Simulation summary

## Mg2LaTaO6 (magnesium lanthanum tantalum oxide) in R-3, #148, +1% uniaxial strain along [11-20]
DFT (PBEsol) results
strain energy Es: 0.787 meV/atom
uniaxial stress (+ tensile, − compressive): 2.131 GPa

## BeCu4S5 in R3m, +0.5% biaxial strain in the (11-20) plane
MACE-MPA-0 (machine-learned potential) results
strain energy Es: 0.335 meV/atom
avg. in-plane stress (+ = tension): 0.620 GPa